Computed values

zinc-blende ZnS in No. 216, niobium-for-zinc substitution; DD-RSH-CAM (remark: less sure for a partly filled d or f shell); charge-state transition level (3+/2+) referenced to the VBM 0.50 eV; charge-state transition level (3+/2+) under the CBM 3.59 eV; charge-state transition level (2+/+) referenced to the VBM 1.04 eV; charge-state transition level (2+/+) under the CBM 3.05 eV; charge-state transition level (+/0) referenced to the VBM 3.14 eV; charge-state transition level (+/0) under the CBM 0.95 eV
an N dangling bond (backed by three Ga) with S in place of the N near the interface of Si3N4 on the polar faces of GaN, 1.0 Å into the GaN from interface 2, the N face, (000-1), of GaN against Si3N4; HSE06 (remark: one site in one model; shallow levels aren't counted; the carrier is trapped on other atoms nearby); most stable defect charge state with the Fermi energy at the valence-band maximum of GaN 1 e; stable charge state at the CBM of GaN 0.00 e